PBE+D3(BJ) predicts that a Si atom occupying an In lattice site in rhombohedral AuInTe2 in R3m (with 14.3% silicon) has a mean density of states in a window of roughly ±0.4 eV centred on EF of 0.233 states/eV per atom. PBE gives rhombohedral In2Ga2AlAs5 in R3m a cell volume per atom of 26.0 Å^3/atom.